Calculated properties

reaction Ru(EtCp)* + O* → Ru(cyclo[C(CHCH3)CHCHCHCH])* + OH* on Ru(10-11) by RPBE//rev-vdW-DF2 (remark: this method puts whole depositions too far uphill) -> energy of reaction with all species adsorbed separately 0.75 eV